Simulation summary

With DFT (PBEsol), we obtain for NbW3 (P4/mmm) (+3% shear strain between [100] and [001]) an electronic density of states near the Fermi level (within about 0.2 eV) of 0.384 states/eV per atom, a Fermi-surface average of vF of 7.958 10⁵ m/s, a strain energy Es of 5.871 meV/atom and a σ_shear of 3.764 GPa. Calculations on AuCu3-type ThSn₃ (-3% biaxial (001) strain at constant perpendicular cell length) with PET-MAD-S 1.6 (machine-learned potential) (remark: without LO-TO splitting) yield a highest-frequency Γ mode without LO–TO splitting of 161 cm-1.